An atomically thin sheet of hafnium zirconium tantalum selenide (HfZrTaSe$_{6}$) was studied in PBE, where its lattice constant a equals 6.368 Å, its mean distance to the nearest neighbour equals 2.639 Å and its height between the outermost atoms equals 3.229 Å.